Q: What does PBEsol on rescaled r2SCAN geometries give for cleavage along a (01-12) plane decorated with H interstitials in LiTaO3 (R3c) (LiNbO3 prototype, 7.12 H/nm², i.e. 2 per primitive 2D cell, no net cell charge, cleavage between planes spaced 1.03 Å, Li-terminated versus O-terminated faces) (remark: not checked against measurements)?
A: The ideal cleavage strength (rigid separation, estimated at the opening where the r2SCAN stress peaks) is 16.5 GPa and the relative change in cohesive strength vs. the pure crystal (estimated at the r2SCAN peak-stress separation) is -29.2 %.

Q: What does PBEsol on rescaled r2SCAN geometries give for cleavage fracture on (100) planes in BeSe (F-43m) (cleaved between atomic layers 1.29 Å apart, one surface Se-terminated and the other Be-terminated) (remark: not checked against measurements)?
A: The ideal cleavage strength (rigid separation, estimated at the opening where the r2SCAN stress peaks) is 32.0 GPa.

Q: What does r2SCAN+rVV10 on r2SCAN geometries give for cleavage on the (100) plane of BaSnO3 (Pm-3m) (cubic perovskite structure, cut between atomic planes 2.07 Å apart, with Ba and O outermost on one side and Sn and O on the other) (remark: not checked against measurements)?
A: The ideal cleavage strength (rigid separation, estimated at the opening where the r2SCAN stress peaks) is 20.2 GPa.

Task: estimate the DFT (r2SCAN) result for cleavage fracture on (100) planes in ZnTe (F-43m) (cleaved between atomic layers 1.53 Å apart, one surface Zn-terminated and the other Te-terminated) (remark: not checked against measurements).
Answer: ideal cleavage strength (rigid separation) 16.1 GPa and crack opening at the maximum of the traction–separation curve 0.97 Å